Calculated properties

- La2FeZnC [P4/mmm, tetragonal], Ga(Zn), 1 in 6: BLYP (remark: doubtful: the cells may be in different spin or electronic states, so their differences needn't come from the stated change) density of states within about 0.4 eV of the Fermi level 0.710 states/eV per atom, spin polarisation near the Fermi level -9.55 %, net spin moment of the cell 2.485 μB, largest spin moment on one atom 0.966 μB
- Ca2Pd [P31m, trigonal], Ni(Pd) (site 2 of 2), 1 in 9: r2SCAN density of states within about 0.4 eV of the Fermi level 0.471 states/eV per atom
- Y4ZnAl3 [P4/mmm], Hf substituting for Y (next to 4 Al and 4 Zn), 6.25% Hf: r2SCAN density of states within about 0.4 eV of the Fermi level 0.559 states/eV per atom
- Pt3In8Ga [Pm-3m]: optB88-vdW density of states within about 0.4 eV of the Fermi level 0.344 states/eV per atom